Computed values

At the optB88-vdW//rev-vdW-DF2 level, cyclo[CCCH(O)CHCHCH](ads) → CCHCHCHCH(C)O(ads) on Ru(10$\bar{1}$1) (remark: not checked against measurements) shows a reaction energy (each species adsorbed separately) of -0.14 eV.
At the RPBE//rev-vdW-DF2 level, the reaction MoO2I2* + H* → MoO2I* + HI* on Mo(321) (remark: this method puts whole depositions too far uphill) shows a reaction energy (each species adsorbed separately) of 2.22 eV.